First-principles data

* barium copper nickel phosphide Ba2CuNi3P8 (P-4m2): HSE calculated band-gap energy 0.00 eV
* calcium zirconium oxide Ca4Zr3O10 (I4/mmm): DFT-LDA (remark: doubtful: it includes the strain energy of another functional's geometry) formation energy -3.57 eV atom⁻¹
* Ga2TeS (P-3m1), uniaxial strain ε = -1.6% along [1-100]: HSE06+D3 unit-cell parameter a 3.796 Å, lattice parameter c 33.10 Å, mass per unit volume 4.762 g/cm³, average distance from each atom to its closest neighbor 2.449 Å, distance from sulfur to the closest atom in its first coordination shell 2.386 Å, maximum distance from S to its first-shell neighbors 2.407 Å
* C7H6P2 (P2_1): MS0 (remark: doubtful: it includes the strain energy of another functional's geometry) formation energy 0.00 eV atom⁻¹
* Al3B3N4As2 (P3m1), -0.5% biaxial strain in the (0001) plane: r²SCAN+rVV10 calculated band-gap energy 0.00 eV
* TaPtSi (Pnma), +1.5% biaxial strain in the (001) plane: HSE calculated band-gap energy 0.00 eV
* lead silver zinc phosphide Pb3Ag2Zn2P4 (P-3m1), at the lattice parameters of Ca3Ag2Zn2P4: r²SCAN average distance from each atom to its closest neighbor 2.590 Å, average Pb-site bond length (12 nearest neighbors) 3.163 Å
* cobalt rhodium chloride CoRhCl6 (R-3), at a pressure of 12 GPa: r²SCAN volumetric strain -18.70 %